First-principles data

Formula; Space group; Functional; Result; measured
Bi4Ge3O12; I-43d; HSE06 hybrid DFT; "theoretical direct band gap 5.04 eV; calculated density 6.94 g/cc; energy relative to the most stable decomposition products -35 meV/atom"; band gap = 4.1 eV (eulytite, 298 K, approximate value), density = 7.1 g/cm³ (single crystal)
Mo₄Nb₃Ti₂ (11-20); P-3m1, trigonal; r²SCAN+rVV10; E_surf 2.73 J/m²; -
ordered ZnTe₀.₂₅Se₀.₇₅; P-43m, cubic; r2SCAN meta-GGA; "Fröhlich coupling constant for electrons 0.352; electron Fröhlich polaron binding energy E_pol 10.3 meV; m_p* (large electron polaron) 0.135 m₀; dimensionless Fröhlich parameter α (holes) 0.76; large hole polaron binding energy 22.5 meV; effective mass of the large hole polaron 0.746 m₀"; -
SnAg₂Te₂Se (100); Cmc2₁, orthorhombic; r2SCAN meta-GGA; E_surf 0.14 J/m²; -